DFT-r2SCAN predicts that Ti3Cu4SiGe (space group P-62c) has a density of states within about 0.4 eV of the Fermi energy of 0.487 states/eV per atom and an energy relative to the ordered P-6 structure of 1.143 meV per atom.
DFT (LDA) gives Ba3CaTa4Ir4 (space group I4mm) (+2.4% uniaxial strain along [100]) a density of states within about 0.4 eV of the Fermi energy of 0.837 states/eV per atom.